First-principles data

Q: What does DFT-r2SCAN give for Ga₂SbTeSe₃ (#8) (remark: doubtful: the cell and its end members may not have kept one structure)?
A: The energy of mixing from Ga2SbSe4 and Ga2SbTe4 in the I4/m structure is -0.106 meV/atom.

Q: What does DFT-r2SCAN give for Ga₂SbTe₂Se₂ (#8) (remark: doubtful: the cell and its end members may not have kept one structure)?
A: The energy of mixing from Ga2SbSe4 and Ga2SbTe4 in the I4/m structure is 9.799 meV/atom.